First-principles data

Formula  Space group  Functional  Remark  Result
Ba2MgIn6  No. 164  DFT-r2SCAN  metallic, and in good metals electrons carry most of the heat  B/G 1.88; longitudinal acoustic velocity 3.26 km s⁻¹; transverse elastic wave velocity vt 1.82 km s⁻¹; Debye-averaged speed of sound 2.02 km s⁻¹; Debye temperature 194 K; amorphous limit of the lattice thermal conductivity 0.40 W m-1 K-1
TiNiIrAl  No. 216  DFT-r2SCAN  -  B/G 2.39; longitudinal acoustic velocity 5.73 km s⁻¹; transverse elastic wave velocity vt 2.97 km s⁻¹; Debye-averaged speed of sound 3.32 km s⁻¹; Debye temperature 416 K; amorphous limit of the lattice thermal conductivity 1.1 W m-1 K-1
C8H12N2O3  No. 4  r²SCAN+rVV10  -  energy above the hull (EAH) 151 meV atom⁻¹; E_coh per atom 4.67 eV per atom; crystallographic density Dx 1.52 g/cc
Bi3AlMo2O12  No. 15  DFT-r2SCAN  -  elastic stiffness constant C11 176 GPa; elastic stiffness constant C12 47.7 GPa; elastic stiffness constant C13 54.5 GPa; elastic stiffness constant C22 121 GPa; elastic stiffness constant C23 51.6 GPa; elastic stiffness constant C33 177 GPa
La12Co6Si  Im-3  DFT-r2SCAN  -  absolute value of the nuclear quadrupole coupling constant of cobalt 36.5 MHz; highest Co NQR frequency 7.82 MHz; Vzz(Si) -0.17 ×10²¹ V/m²; EFG asymmetry parameter η at the Si site 0.28
LiBaPu2N4  Cmcm  DFT-r2SCAN  -  absolute value of the nuclear quadrupole coupling constant of barium 59.3 MHz; highest Ba NQR frequency 30.5 MHz
RaSbO2At  Cmcm  r²SCAN shifted to the HSE06 gap+SOC  -  threshold energy for direct absorption of 1 per micrometer 3.08 eV; calculated absorption threshold measured from the band-gap energy 0.37 eV; threshold energy for direct absorption of 10 per micrometer 4.00 eV; linear absorption coefficient (direct transitions, 589 nm) 0.00 per μm; ideal solar cell efficiency η (thickness L = 0.5 μm, direct absorption) 3.3 %
C14H15Cl2HgN3  No. 2  r²SCAN+rVV10  -  me* 9.90 m₀
TeSe  Fm-3m  r²SCAN+rVV10  -  K0 68 GPa
Cu3Ni(OH)6Br2  No. 166  r²SCAN+U  -  ΔHf -0.97 eV per atom
Zr2CTe  R3m  DFT-r2SCAN  -  density of states at the Fermi level 0.18 per eV per atom
Ti3Nb2Si4  No. 14  DFT-r2SCAN  -  energy width ΔE of the hyperbolic window 0.00 eV; average interband contribution to Im(ε) in the 800–2500 nm range 43